First-principles data

crystal, case, theory, remark, stacking energy with respect to AbC AcB [meV per unit cell], distance from the top atomic plane of the lower layer to the bottom atomic plane of the upper layer [Å], ΔV (top vacuum − bottom vacuum) [mV]
antiparallel bilayer of CdI2-type ZnCl2 on PtS2 midway between AbC AcB and AbC BaC stacking, "stacking listed bottom to top, anions in uppercase, layers strained to a common in-plane lattice constant", LDA, not checked against measurements, 11.93, 3.067, 172.8
an antiparallel bilayer of CdI2-type ZnBr2 on SnSe2 with its upper layer shifted 5/6 of the cell's long diagonal from AbC CbA stacking, "sites lettered from the bottom, anions in capitals, strained to a common lattice, AbC AcB is at 1/3", r²SCAN+rVV10, not checked against measurements, 39.89, 3.620, 58.4